compound & symmetry & case & functional & remark & γ_surf [J m⁻²] \\
\hline
Zn₅La₄Ca(110) surface & P4/mmm & 7.8 Å film & DFT-PBEsol & - & 0.87 \\
Mn₄TaHf₃(110) surface & P4/mmm & 10.9 Å film & PET-OMat-S (machine-learned potential) & - & 1.96 \\
RhKRb₂F₆(110) surface & Fm3̄m & 6.3 Å film & DFT-PBEsol & - & 0.29 \\
Nb₅Ta₄(100) surface & I4/mmm & 19.7 Å film & DFT-HSE06 & doubtful: it includes the strain energy of another functional's geometry & 2.47 \\
Mg₄Sr(110) surface & I4/m & 5.1 Å film & MACE-MPA-0 (machine-learned potential) & - & 0.60 \\
MoDyB₄(010) surface & Pbam & 11.6 Å film & DFT-PBEsol & - & 2.88 \\
Mo₅Nb₂Ta(100) surface & I4/mmm & 11.2 Å film & rMS-RPBEl & doubtful: it includes the strain energy of another functional's geometry & 2.82 \\
Ga3Al2P4Sb & Imm2 & (010) surface, 7.9 Å film & PET-MAD-S 1.6 (machine-learned potential) & - & 0.80 \\
In₂Mg₂Sr₂Ba(112̄0) surface & R3̄m & 5.2 Å film & SG4 & doubtful: it includes the strain energy of another functional's geometry & 0.57 \\
Pd₄PtNb(100) surface & Cmmm & 3.9 Å film & PET-OMat-S (machine-learned potential) & - & 1.76 \\
Sr₅O₄(100) surface & I4/m & 8.2 Å film & DFT-HSE06 & doubtful: it includes the strain energy of another functional's geometry & 0.57 \\
Mn₄Cr₃(001) surface & I4/mmm & 9.7 Å film & DFT-HSE06 & doubtful: it includes the strain energy of another functional's geometry & 3.63 \\
CuMoTiHf(110) surface & P4mm & 6.9 Å film & DFT-r2SCAN & - & 2.12 \\
Cr₂MnAg₂S₆(010) surface & C2/m & 5.1 Å film & DFT-r2SCAN & doubtful: the run may have ended in a false, metastable or unconverged electronic or spin state & 0.87 \\
In₂MgPo₄(101) surface & I4̄2m & 11.4 Å film & DFT-HSE06 & - & 0.29 \\
ZrPd2In & Fm-3m & (110) surface, 9.2 Å film & MS-PBEl & doubtful: it includes the strain energy of another functional's geometry & 1.37 \\
rubidium(001) surface & I4/mmm & 21.3 Å film & HISS & doubtful: it includes the strain energy of another functional's geometry & 0.09 \\
L10 PtV(110) surface & - & 17.0 Å film & BEEF-vdW & - & 2.56 \\
AgBa₂(101̄0) surface & P3̄m1 & 8.2 Å film & r2SCAN+SOC & - & 0.42 \\
Fe₂Sb₃(101̄1) surface & R3̄c & 10.4 Å film & SCAN+rVV10 & doubtful: it includes the strain energy of another functional's geometry & 1.18 \\
NiIrY₂(110) surface & Fm3̄m & 11.9 Å film & mBEEF & doubtful: it includes the strain energy of another functional's geometry & 1.23 \\
ordered Hf₀.₂Ti₀.₈C(110) surface & I4/mmm & 8.7 Å film & r2SCAN+rVV10 & - & 2.02 \\
USi2 & I41/amd & (100) surface, 3.8 Å film & MACE-MPA-0 (machine-learned potential) & - & 1.52 \\
ordered WGe₀.₅Si₁.₅(010) surface & Immm & 7.9 Å film & DFT (LDA) & doubtful: it includes the strain energy of another functional's geometry & 2.50 \\